{"formula": "GaAs (F-43m) with Hf replacing 3.12% of the Ga atoms (6.9×10²⁰ cm⁻³)", "case": "periodic dopants in charge state q = 0, undoped lattice parameters from r2SCAN, w/o SOC", "xc": "TASK on r²SCAN geometries", "remark": "not checked against measurements", "share of the conduction band edge on Hf [%]": 0.1, "spin splitting of the conduction band edge (minority minus majority) [eV]": 0.011}